First-principles data

DFT (PBEsol) run on SnSi₃O₈ (C2/m) finished: electron effective mass = 0.37 m_e
GFN1-xTB (tight binding) run on Si₄C₂SnGe (Pm) (remark: doubtful: the gap is so narrow that the bands may be inverted) finished: electron effective mass = 0.27 m_e
r2SCAN meta-GGA run on H4MgZnO4 (C2/m) finished: electron effective mass = 0.39 m_e
PBEsol+D3(BJ) run on Al₆As₄SbP (C222) (remark: doubtful) finished: electron effective mass = 0.23 m_e
AM05 run on KNa₂SbS₄ (I-42m) (remark: doubtful) finished: electron effective mass = 0.86 m_e
PW91 run on Ag₃NbO₄ (C2/c) finished: electron effective mass = 2.93 m_e
DFT (PBEsol) run on Sc₃GaAl₄N₈ (R-3m) finished: electron effective mass = 0.37 m_e
DFT (PBEsol) run on InAlO₃ (R32) finished: electron effective mass = 0.26 m_e
DFT (PBE) run on ZrSeS, two-dimensional crystal finished: electron effective mass = 0.38 m_e
RPBE run on Zn3CdS3Se (Amm2) finished: electron effective mass = 0.15 m_e
rev-vdW-DF2 run on 4H-GaSe, two-dimensional crystal, 3 monolayers finished: electron effective mass = 0.13 m_e
rev-vdW-DF2 run on Ge₂Sb₄Se₃Te₅ (Cm), two-dimensional crystal, 1 monolayer (remark: doubtful: the gap is so narrow that the bands may be inverted) finished: electron effective mass = 0.11 m_e
PBE+D3(BJ) run on rock-salt BaO finished: electron effective mass = 0.48 m_e [observed: BaO (phase not stated): electron mass = 0.59 m_e (600 K, Hall mobility)]
r2SCAN meta-GGA run on HfZrSn₂O₈ (Pmm2) finished: electron effective mass = 0.82 m_e
DFT (PBEsol) run on YAlO₃ (R32) finished: electron effective mass = 0.48 m_e
PBE+D3 run on Bi3SbS4Br4 (Pm) finished: electron effective mass = 0.38 m_e
PW91 run on Al₂CS (R3m) finished: electron effective mass = 0.33 m_e
PBE+D3(BJ) run on InGa₅Se₄S₂ (Cm), two-dimensional crystal, 1 monolayer finished: electron effective mass = 0.18 m_e
r2SCAN+rVV10 run on Ga₃AsPN (P2₁) finished: electron effective mass = 0.13 m_e
r2SCAN+D3(BJ) run on 2H-SnS2 (P-3m1), sheet, 1 layer finished: electron effective mass = 0.38 m_e
DFT (PBE) run on LiZnP (F-43m) finished: electron effective mass = 0.32 m_e
SCAN run on MoO₃-II (P2₁/m), two-dimensional crystal, 1 monolayer finished: electron effective mass = 0.60 m_e
DFT (PBEsol) run on InGaP₂N₄O₂ (P1) finished: electron effective mass = 0.52 m_e
r2SCAN meta-GGA run on Cs₃KP₂O₆F₂ (Pmn2₁) finished: electron effective mass = 0.46 m_e
r2SCAN meta-GGA run on LiBaGaP₂ (I-4m2) finished: electron effective mass = 0.32 m_e
DFT-LDA run on Zr₂SSe₃ (Cm), two-dimensional crystal, 2 monolayers finished: electron effective mass = 0.39 m_e
PBEsol+U run on MoWO₆ (P4mm) (remark: doubtful) finished: electron effective mass = 0.23 m_e
DFT (PBE) run on TaNb5O15 (P1) (remark: doubtful) finished: electron effective mass = 2.03 m_e
PBE+D3(BJ) run on Na₃LiS₄ (P-6m2) finished: electron effective mass = 0.45 m_e
PBE+D3(BJ) run on ZrNCl (R-3m), sheet, 1 layer finished: electron effective mass = 0.57 m_e
r2SCAN meta-GGA run on InGaSeTe (R3m), sheet, 1 layer (remark: doubtful) finished: electron effective mass = 0.17 m_e
r2SCAN meta-GGA run on Zn₂PBr (R3m) (remark: doubtful: the gap is so narrow that the bands may be inverted) finished: electron effective mass = 0.19 m_e